First-principles data

Crystal & System & Method & Surface energy [J/m2] \\
\hline
pseudobrookite-type Sc2TiO5 & (001) face, 5.0 Å thin film & r2SCAN+D3(BJ) & 1.72 \\